First-principles data

With r2SCAN+D3(BJ)-ATM, we obtain for the (101) surface of VPt (P4/mmm) (11.0 Å film) a computed energy gap of 0.0 eV. Calculations on GaB4As2P2Sb (P1) with DFT (PBEsol) yield a computed energy gap of 0.8 eV. With HSE06 hybrid DFT, we obtain for the (0 0 1) surface of CaPd2Sb (Pnma, No. 62) (9.1 Å thick layer) a computed energy gap of 0.0 eV. With vdW-DF-cx, we obtain for the (100) surface of Ti2WSi2 (P4/mbm) (9.7 Å film) a computed energy gap of 0.0 eV. With HSE06 hybrid DFT, we obtain for SrZrSe3 (Pnma) a computed energy gap of 0.8 eV. Calculations on a film with its surfaces parallel to the (100) planes of CaRuSn (film thickness ~9 Å, plane indexed on the ordered lattice, Sr replacing the outermost Ca atoms) with HISS yield a computed energy gap of 0.0 eV. With HSE06 hybrid DFT, we obtain for Rb3Li3Zn2CdS6 (F222) a computed energy gap of 3.4 eV. With HSE06 hybrid DFT, we obtain for the (1 0 0) surface of VTe4 (P4/mcc, No. 124) (6.4 Å thick layer) a computed energy gap of 0.0 eV.